Computed values

At the r2SCAN+U+rVV10 level, the (100) facet of orthorhombic CrNdO$_3$ (space group Pnma, no. 62) (atoms: as cut, against: GaAs) (remark: 4f levels left out) shows a semilocal IP of 6.45 eV, an electron affinity χ from a semilocal functional of 3.49 eV, an electron injection barrier from GaAs (non-hybrid DFT) of 0.60 eV, a hole barrier ΔE$_v$ from GaAs with a semi-local functional of 1.32 eV and a semilocal min(CBO, VBO) vs. GaAs of 0.60 eV.
At the r2SCAN+rVV10 level, rhombohedral In$_3$Se$_3$Te (space group R-3, no. 148) shows a G of 15 GPa and a tensile modulus of 40 GPa.
According to r2SCAN, the (001) facet of monoclinic Te$_3$ThTl$_2$ (space group C2/m, no. 12) (remark: may be polar) has a surface energy of 0.51 J m-2.
At the r2SCAN level, Ni in dilute solid solution in tetragonal HfNTa$_2$ (space group P4/nmm, no. 129) shows a solution enthalpy ΔH$_{sol}$ of nickel of 0.14 eV, a dissolution energy of nickel at saturation of 0.90 eV and a Ni impurity relaxation volume Ω$_{rel}$ of -8.3 Å3.
At the HSE06 with spin-orbit coupling where it matters, at 300 K level, triclinic Ca$_2$O$_7$V$_2$ (space group P-1, no. 2) shows a HSE06 electron DOS mass of 24.43 m_e.
At the r2SCAN+rVV10 level, the (010) facet of monoclinic Cd$_2$HgTe$_3$ (space group Cc, no. 9) shows a surface energy of 0.31 J m-2.
According to r2SCAN, the (110) facet of tetragonal MgPr$_2$Si$_2$ (space group P4/mbm, no. 127) has a work function of 3.15 eV.
According to r2SCAN, cubic CoTa$_3$ (space group Pm-3n, no. 223) has a G of 107 GPa and a tensile modulus of 274 GPa.
At the RPBE level, the (100) facet of monoclinic Ge$_5$Ti$_3$V$_3$ (space group C2/m, no. 12) (remark: on (100), with the saddle 0.45 eV below the gas) shows an E$_a$(H$_2$O(g) dissociative adsorption, RPBE) of 0.00 eV.
At the the study of doping limits (r2SCAN+rVV10, against HSE06's band edges) level, monoclinic InMg$_2$N$_4$Sb (space group Pc, no. 7) shows a p-type Fermi-level pinning energy above the valence-band maximum of 1.46 eV and an upper limit of the Fermi level under n-type doping, measured down from the CBM of 0.112 eV.
According to HSE06, double perovskite Ca$_3$O$_6$W has a computed minimum direct band gap of 4.98 eV, a calculated density of 5.17 g/cm³ and an energy relative to competing phases of 21 meV per atom.
At the r2SCAN level, the (001) surface of Sr2GaTaO6 (space group I4/m) (remark: with the H2O split) shows a H$_2$O adsorption energy at a metal or metalloid cation site of -1.46 eV and an E$_{ads}$(CO) − E$_{ads}$(H$_2$O) on a metal or metalloid ion of 0.89 eV.
According to r2SCAN, tetragonal CaIr$_4$Zn$_8$ (space group I4/mmm, no. 139) has a G of 61 GPa and a tensile modulus of 158 GPa.
According to r2SCAN, hexagonal GaLaZn (space group P6$_3$/mmc, no. 194) has a magnetization M of 0.00 Bohr magnetons per atom.
At the r2SCANh level, Ag2CdGeS4 (space group Pmn21) shows a V/N of 23.0 Å³/atom.
At the r2SCAN level, orthorhombic B$_3$CHf$_3$ (space group Cmcm, no. 63) shows a bulk modulus B$_0$ of 232 GPa.
At the HSE06 level, Ba2CoGe2O7 (space group P-421m) shows a heat of formation of -2.25 eV atom⁻¹.
At the r2SCAN+rVV10 level, triclinic Ge$_{13}$Sb$_{13}$Te$_{32}$ (space group P1, no. 1) shows a heat of formation of -0.04 eV atom⁻¹.
According to r2SCAN, the (131) surface of Y6GaSe5 (space group C2/m) has a work function of 2.77 eV.
At the r2SCAN+U+rVV10 level, trigonal In$_2$MoO$_6$ (space group P321, no. 150) shows a magnetization M of 0.00 Bohr magnetons per atom.
At the r2SCAN level, a (112)-oriented Cu3BS4 surface (space group I-42m) shows a surface energy of 0.55 J m-2.
According to r2SCAN, orthorhombic BaO$_9$Ti$_4$ (space group Pmmn, no. 59) has an elongation of the equilibrium crystal shape of 1.06, a particle flatness (Wulff model) of 1.41, a dominant facet family's share of the equilibrium crystal shape (ECS) area of 42 %, a mean specific surface energy of the Wulff polyhedron of 0.828 J m-2, a formation energy E$_f$ of 5 nm NPs of -3.280 eV atom⁻¹ and a Wulff shape sphericity Ψ of 0.85.
According to HSE06, rock salt PbTe has a computed minimum direct band gap of 1.15 eV and a computed E$_g$^SOC of 0.19 eV. In experiments on it, the smallest direct gap is 0.32 eV (rocksalt, 300 K) and the band gap is 0.3 eV (rock-salt).
According to r2SCAN+rVV10, monoclinic Co$_4$GaY$_4$ (space group C2/m, no. 12) has a calculated density of 6.30 g/cm³, an energy relative to competing phases of 58 meV per atom, an atomization energy per atom of 4.70 eV atom⁻¹ and a DOS at the Fermi level of 0.56 per eV per atom.